1. perovskite SrZrO3 with 1 In for Zr and 1 Ta for Zr in 8 formula units, lowest arrangement found, stress-free, space group P-1, pseudocubic axes a ≤ b ≤ c: PBEsol on r2SCAN+rVV10 geometries (remark: not checked against measurements) mean Born dynamical charge of tantalum in the a direction 7.15 e, average Ta Born charge Z* parallel to b 7.08 e, average Born effective charge of Ta along the c axis 6.55 e, mean Born dynamical charge of indium in the a direction 3.74 e, average In Born charge Z* parallel to b 3.77 e, average Born effective charge of In along the c axis 3.94 e